At the LDA level, ZnS (space group P3m1, No. 156) shows a computed direct band gap of 1.907 eV. When ZnS (cubic, F-43m) is measured, the band gap is 3.8 eV (single crystal).